First-principles data

| formula | symmetry | system | theory | remark | result |
|---|---|---|---|---|---|
| the aqueous cleavage of the Si-N bond of Si(NH2)3-NH2 (a cluster model of silicon nitride) by acid hydrolysis with H3O⁺ | - | 1 further explicit water, etchant at 1 mol/L, associative path | ωB97M-V/SMD//B3LYP-D4 | this method missed its lab check; the change with temperature is unreliable; with so few waters the barrier may be far off; ωB97M-V's Si-N barriers are far below those from measured etch rates | ΔG‡ at 80 °C (maximum rise in G from the reactants or any prior minimum) 34.3 kJ/mol; log₁₀(k_TST/s⁻¹) per bond (80 °C, [etchant] = 1 M) 7.8; ΔG‡ at 160 °C (maximum rise in G from the reactants or any prior minimum) 37.3 kJ/mol; log₁₀(k_TST/s⁻¹) per bond (160 °C, [etchant] = 1 M) 8.5 |
| 4H-SiC | P63mc | Al on Si's site next to B on Si's site, in its lowest form at each charge | HSE06 | the pair may not be bound; not checked against measurements | variation in defect formation energy with Fermi level at the top of the valence band, charge state -2, isotropic volume change of -1.5% -52 meV; variation in defect formation energy with Fermi level at the top of the valence band, charge state -2, isotropic volume change of +1.5% 45 meV; strain-induced shift in formation energy under -2% in-plane biaxial strain on (001), q = -2, EF = E_VBM -303 meV; strain-induced shift in formation energy under +2% in-plane biaxial strain on (001), q = -2, EF = E_VBM -98 meV; E_form(ε = -1%) − E_form(ε = 0), uniaxial σ ∥ [100], q = -2, EF = EV, lowest-energy orientation -166 meV; E_form(ε = +1%) − E_form(ε = 0), uniaxial σ ∥ [100], q = -2, EF = EV, lowest-energy orientation -58 meV |
| a-InGaZnO (In:Ga:Zn = 2:3:1) | - | O atom (of a hydroxyl; neighbours Ga at 1.89 Å (which has 4 O), Ga at 2.11 Å (5 O); H at 0.971 Å; 0.97 Å from the defect) at interstitial H (charge +1; as a hydroxyl; nearest metals Ga at 2.4 Å, Ga at 2.5 Å, Ga at 3.2 Å, Ga at 3.2 Å and In at 3.5 Å) | HSE06 ΔSCF on r²SCAN geometries | a learned potential made the glass; includes a lasting rearrangement of the glass; without the cell's charged background, about 0.2 eV higher per unit of positive charge | ΔBE(O 1s) relative to the O mean in the defect-free film 1.82 eV |
| chd adsorbed on Mo/Si-terminated tetragonal MoSi2(110) | - | chd: 1,3-cyclohexadiene | r²SCAN+rVV10//rev-vdW-DF2 | the same calculation in rev-vdW-DF2 missed its lab check on binding energies | adsorption free energy in the harmonic approximation at 200 °C and 10 Pa -0.68 eV; adsorption free energy in the harmonic approximation at 300 °C and 10 Pa -0.38 eV; adsorption free energy in the harmonic approximation at 400 °C and 10 Pa -0.09 eV |
| β-Si₃N₄ | - | germanium–hydrogen complex (Ge_Si–Hᵢ), net spin 1 μB at charge -2 and 0 μB at charge -3, in a metastable form at charge -2 | r²SCAN | it has rearranged away from the named sites; one charge is never the lowest (negative U); the pair isn't bound at some charges; such values missed their lab check | Franck–Condon energy EFC in final charge state -2, from the ground-state geometry of initial charge state -3 1.34 eV; S (q = -2, from the q = -3 geometry) 37; effective phonon energy ħΩ in charge state -2, along the -2/-3 configuration coordinate 32 meV; Franck–Condon energy EFC in final charge state -3, from the ground-state geometry of initial charge state -2 1.45 eV; S (q = -3, from the q = -2 geometry) 43; effective phonon energy ħΩ in charge state -3, along the -2/-3 configuration coordinate 30 meV |
| C impurity at the Sigma 3 (112) symmetric tilt boundary about [11̄0] in bcc W | - | one solute atom per 0.74 nm² | r²SCAN | this method missed its lab check | solute binding energy at the most stable site relative to an interstitial site in bulk W, negative if bound -1.70 eV |
| reconstructed OH-terminated amorphous Al₂O₃ after addition of HCl at 0.9 per nm² | - | recoil ejection of Cl from the surface, kick along the outward normal to the Cl atom, which has 1 Cl-Al bond to the surface and lies 0.34 Å below the highest atom, 1.11 nm² cell at 0 K | r²SCAN | a learned potential made the glass | chlorine–aluminum bond length to the surface before the kick 2.18 Å; atoms-in-molecules (AIM) charge on the kicked Cl before the impulse -0.84 e; average QTAIM charge of the Al atoms directly bonded to it before the impulse 2.49 e |
| cleavage of the Al–P bond by H₃PO₄ in water for the Al(OH)₂(H₂O)-PH₂ cluster model of AlP | - | 3 further explicit waters, etchant at 1 mol/L, a path on which the metal first binds the new group | ωB97M-V/SMD//B3LYP-D4 | this method missed its lab check; includes the metal's uptake of water; the metal may hold too few waters | electronic energy of the third intermediate relative to the separated reactants, with the bond whole and a new group other than water on the metal -170.7 kJ/mol; electronic energy change from the isolated reactants to the fourth TS (cleavage of the aluminum–phosphorus bond) -167.1 kJ/mol; product complex (PC) electronic energy relative to infinitely separated reactants -191.3 kJ/mol |